First-principles data

With r2SCAN, we obtain for CdNa<sub>6</sub>Si<sub>2</sub> in C2/m a V/N of 25.6 Å³ per atom.

With r2SCAN, we obtain for the 119Sn Mössbauer resonance in Sn<sub>2</sub>RhNi in P-3m1 a chemical isomer shift of tin relative to SnO<sub>2</sub> or CaSnO<sub>3</sub> of 1.84 mm/s, an electric quadrupole splitting at the tin nucleus of -0.66 mm/s, a principal EFG component V<sub>zz</sub> at the Sn site of 7.97 ×10²¹ V/m² and a tin electric field gradient (EFG) asymmetry parameter of 0.00.

Calculations on NbTlK<sub>2</sub>Br<sub>8</sub> in P-1 with r²SCAN+rVV10 yield a nearest-neighbour Nb–Br distance of 2.51 Å, a nearest-neighbour Tl–Br distance of 3.11 Å and a nearest-neighbour K–Br distance of 3.14 Å.

Calculations on Au<sub>4</sub>Sr<sub>3</sub>As<sub>2</sub> in C2/m with r²SCAN+rVV10 yield an ε<sub>2</sub>^inter(0.5 eV) of 9.8, an ε<sub>2</sub>^inter(0.75 eV) of 6.6, an ε<sub>2</sub>^inter(1 eV) of 5.9, an ε<sub>2</sub>^inter(1.25 eV) of 5.4, an ε<sub>2</sub>^inter(1.5 eV) of 6.3 and an ε<sub>2</sub>^inter(2 eV) of 15.

Calculations on Sn<sub>4</sub>Pt<sub>5</sub>Pd<sub>4</sub> in I4/m with r2SCAN yield a theoretical bandgap energy of 0.00 eV.

Calculations on PtPdSr<sub>2</sub>N in P4/mmm with r2SCAN yield a reflectivity (450 nm) of 50 %, a reflectivity (550 nm) of 53 %, a reflectivity (633 nm) of 52 % and a reflectivity (650 nm) of 53 %.

Calculations on the 121Sb Mössbauer resonance in PtOsZr<sub>2</sub>Sb<sub>2</sub> in I-42d with r2SCAN yield an isomer shift (IS) at the Sb site relative to InSb of 2.51 mm/s, a quadrupolar coupling constant at the Sb nucleus of 3.31 mm/s, a principal EFG component V<sub>zz</sub> at the Sb site of -7.55 ×10²¹ V/m² and an antimony electric field gradient (EFG) asymmetry parameter of 0.82.

Calculations on ZnNiMn in Imm2 with r2SCAN yield a 3d-projected electron count per Mn site in the occupied bands of 5.7, an occupied Mn 3d band center relative to the Fermi level of -2.98 eV, a 3d-projected electron count per Ni site in the occupied bands of 8.9, an occupied Ni 3d band center relative to the Fermi level of -2.15 eV, a 3d-projected electron count per Zn site in the occupied bands of 10 and an occupied Zn 3d band center relative to the Fermi level of -7.63 eV.

Calculations on RhMn<sub>3</sub>Sc<sub>2</sub>Si<sub>4</sub> in P-4m2 with r2SCAN yield a shortest Si–Si distance of 2.33 Å, a nearest-neighbour Mn–Si distance of 2.36 Å, a nearest-neighbour Rh–Si distance of 2.39 Å and a nearest-neighbour Sc–Si distance of 2.92 Å.

Calculations on YOF in Pbca with r²SCAN shifted to the HSE06 gap yield a n(0) of 1.77, an electronic dielectric constant of 3.14, a refractive index at 589 nm of 1.79, a Δn (long-wavelength limit) of 0.022, a birefringence (λ = 589 nm) of 0.024 and a V-number of 58. In the lab, YOF (orthorhombic) shows a refractive index of 1.76 (at 589 nm).

Calculations on BiYb<sub>2</sub>K<sub>2</sub>P in P4mm with r²SCAN+rVV10 yield a nearest-neighbour Yb–P distance of 2.85 Å, a nearest-neighbour Yb–Bi distance of 3.16 Å, a nearest-neighbour K–Bi distance of 3.41 Å and a nearest-neighbour K–P distance of 3.53 Å.

With r2SCAN, we obtain for Ca2MgZn3In4 in P-4m2 a partial DOS of Ca 3d states at E<sub>F</sub> per eV and Ca atom of 0.36, a partial DOS of Zn 3d states at E<sub>F</sub> per eV and Zn atom of 0.010, a partial DOS of In 5s states at E<sub>F</sub> per eV and In atom of 0.044 and a partial DOS of In 5p states at E<sub>F</sub> per eV and In atom of 0.59.